DFT results

compound & symmetry & case & theory & result \\
\hline
C1 Ge3 Si2 & I$\bar{4}$m2 & -0.5% biaxial strain in the (001) plane & PBEsol & average DOS within approximately ±0.2 eV of the Fermi level 0.056 states/eV per atom; energy relative to the unstrained structure 0.534 meV per atom; direction-averaged in-plane stress σ$_{ip}$ (positive for tension) -0.914 GPa \\
Ga1 N4 Sc2 Y1 & R3m & on the lattice of Sc2InGaN4 & PBEsol & lowest zone-centre optic mode frequency (negative when imaginary) 106.0 cm-1; average high-frequency dielectric constant 10.59; direction-averaged n(0) 3.254 \\